Simulation summary

As measured, Mg2SnO4 (Fd-3m) has a density of 4.74 g/cm³ and a = 8.597 Å (spinel). At the DFT-PBEsol level, normal spinel magnesium orthostannate shows a density of 4.865 g/cc, an avg. NN distance rNN of 2.006 Å, a length of lattice vector a of 8.580 Å and a ⟨dNN⟩ (Sn site, 4-fold coordination) of 1.976 Å.